Within DD-PBE0 on HSE06 geometries, a Zn-site vacancy complexed with a Sn-on-Ga substitution in IGZO [P2/m, No. 10] (Ga/Zn row ordering, 0 charge state, spin-1/2, near-C1 symmetry) (remark: this charge is never the stable one) is found to have a combined contribution of all gallium atoms to the net spin magnetisation of 0.00 electrons, a combined contribution of all indium atoms to the net spin magnetisation of -0.02 electrons, a combined contribution of all oxygen atoms to the net spin magnetisation of 1.02 electrons, a combined contribution of all tin atoms to the net spin magnetisation of 0.00 electrons and a combined contribution of all zinc atoms to the net spin magnetisation of 0.00 electrons.
a single water molecule incorporated molecularly or as two hydroxyl groups in amorphous indium gallium zinc oxide (In:Ga:Zn = 1:1:2) (at a site beside a void where it rests at charge 0 as two hydroxyls, with O bonded to Ga at 1.87 Å, Zn at 2.03 Å, and O bonded to Zn at 2.04 Å, Zn at 2.19 Å, In at 2.19 Å, Fermi level at the conduction band minimum, against water vapour) was studied in HSE06 (relaxed in HSE06) (remark: a learned potential made the glass; not checked against measurements, and a related check on crystals missed; without dispersion; one site in one model; includes a lasting rearrangement of the glass), where its energy of formation for charge state 0 equals -0.76 eV.
The band of the antisymmetric C-H stretch of CH3 bonded to C (4 modes per cell) at the reacting site after the step O-H* + O-Hf(NEtMe)3* → (O)2Hf(NEtMe)2* + HNEtMe (earlier: Hf(NEtMe)4 binds at O-H and loses NEtMe as HNEtMe) on a-SiO2 terminated by OH at an areal density of 4.1 nm⁻² (cell covering 1.5 square nanometres) was studied in DFT (PBEsol) (remark: one small patch, and a learned potential made the glass; the product may have lower forms), where its mean bond distance of the stretching bonds equals 1.103 Å.
The recoil ejection of Cl from the surface of initially clean Mo(110) surface with Cl at a coverage of 3.6 × 10¹⁴ cm⁻² (outermost Cl atom with 3 Cl-Mo bonds to the surface, recoil along the outward surface normal, 0.84 nm² cell, 0 K) was studied in r2SCAN meta-GGA, where its mean length of its Cl-Mo bonds to the surface (before the kick) equals 2.57 Å, its pre-kick Bader charge of the kicked Cl equals -0.62 e and its average Bader charge on the bonded Mo neighbours prior to recoil equals 0.13 e.
Within harmonic transition-state theory on optB88-vdW//rev-vdW-DF2, the reaction CH3C(O)CHCHC(CC)CC* → CH2C(O)CHCHC(CC)CC* + H* on Ru(10-11) (remark: the same calculation in rev-vdW-DF2 missed its lab check on barriers; the barrier may be far too high, as the path may not begin at the reactant's lowest pose) is found to have a lg(k_fwd/s⁻¹) at 200 °C of 6.9, a lg(k_fwd/s⁻¹) at 300 °C of 7.9, a lg(k_fwd/s⁻¹) at 400 °C of 8.7 and a log₁₀(k_−1/s⁻¹), reverse step, per site with θ = 1 for each reacting adsorbate, T = 300 °C of 3.8.
A surface Al atom (bonded to 6 Ru and 2 Al, and to F of the adsorbate; 0.1 Å above the adsorbate-free surface's top heavy atom; one of 2 alike) beside reacted XeF2 (split into Xe (on Ru), F (on Al) and F (on Al and Ru)) on clean RuAl(110) (surface coverage 1.00 nm⁻²) was studied in r2SCAN ΔSCF on r2SCAN+rVV10 geometries (remark: its lab check passed, but had no case like this; other products may be lower), where its Al 2p3/2 binding energy shift relative to the substrate peak equals 0.65 eV, its initial-state Al 2p3/2 chemical shift referenced to the substrate signal equals 0.61 eV and its Al 2p3/2 final-state shift vs. the substrate line equals 0.04 eV.
The reaction O-H* + MoO2Cl2 → O-MoO2Cl* + HCl at a full inhibitor layer of ethanol (bound by EtOH + OH* → C2H5O* + H2O; 3.4 per nm²), less one molecule per cell, on amorphous WO3 with an OH density of 4.1 nm⁻², as a model of native W oxide (surface cell area 1.46 nm², p = 10 Pa) was studied in transition-state theory on rev-vdW-DF2//r2SCAN+rVV10 (remark: not checked against measurements; from a constrained structure, not a true saddle; one patch of a glass that a learned potential made; with estimated vibrations), where its activation energy of the reaction from the adsorbed state, from the local Arrhenius slope at 400 °C equals 0.63 eV, its log10 of the rate constant from the adsorbed state in s⁻¹ at 400 °C equals 8.5, its log10 of the reverse rate constant in s⁻¹ at 400 °C equals 9.9 and its log10 of the reaction probability per surface collision at 400 °C equals -5.5.
Within r2SCAN meta-GGA, a N-on-F substitution in rhombohedral yttrium oxyfluoride (remark: the spin is unsure) is found to have a N_unpaired (q = +4) of 0.0, a N_unpaired (q = +3) of 1, a N_unpaired (q = +2) of 2, a N_unpaired (q = +1) of 1, a N_unpaired (q = -1) of 1 and a N_unpaired (q = -2) of 0.0.
Within DFT-LDA, Sr-substituted polar orthorhombic Hf0.5Zr0.5O2 with Sr on 6.25% of cation sites and 3.12% of the O sites vacant to compensate it (coherently strained (001) film, -2% biaxial, disorder represented by one Hf15Zr15Sr2O62 quasirandom cell, single ferroelectric domain, 1-axis long, 3-axis parallel to the fluorite-referenced polarization) (remark: not checked against measurements) is found to have a piezoelectric constant e31 of -0.32 C m⁻², a piezoelectric constant e32 of -2.05 C m⁻², a piezoelectric constant e15 of 0.06 C m⁻² and a piezoelectric constant e24 of 0.67 C m⁻².
Within optB88-vdW//rev-vdW-DF2, the reaction Rh(acac)(CO)2(g) + 5 O2(g) → Rh(s) + 7 CO2(g) + 7/2 H2(g) (acac: acetylacetonate) (remark: this method missed its lab check, putting depositions too far uphill) is found to have a ΔE_rxn (electronic) of -20.10 eV, a reaction free energy at 200 °C with each gas at 1 bar of -22.98 eV, a reaction free energy at 300 °C with each gas at 1 bar of -23.47 eV and a reaction free energy at 400 °C with each gas at 1 bar of -23.97 eV.
InAuSr [Pnma, No. 62] (structure optimized with r2SCAN, axes chosen so that c > a > b) was studied in HSE06 + Boltzmann transport with a constant relaxation time (remark: the same calculation in r2SCAN missed its lab check on Hall coefficients for a constant mean free path; the mean Hall coefficient's sign depends on the scattering that is assumed), where its low-field Hall coefficient R0 for H ∥ a at T = 295 K equals 6.92 ×10⁻¹⁰ m³/C, its low-field Hall coefficient R0 for H ∥ b at T = 295 K equals -3.55 ×10⁻¹⁰ m³/C, its ordinary weak-field Hall coefficient at 295 K with the field along the c axis (negative for electron-like carriers) equals 3.25 ×10⁻¹⁰ m³/C and its low-field ordinary Hall constant at 295 K, averaged over field directions (positive if hole-like) equals 2.21 ×10⁻¹⁰ m³/C.
Within r2SCAN meta-GGA, Li diffusing interstitially in tungsten mononitride [Pm-3m, No. 221] is found to have a q_Bader(Li) at the transition state of 0.77 e, a transition-state lithium magnetic moment of 0.0 Bohr magnetons, a V_rel (saddle point) of 7.8 Å³, a minimum Li-W distance at the transition state of 2.03 Å and a minimum Li-N distance at the transition state of 2.12 Å.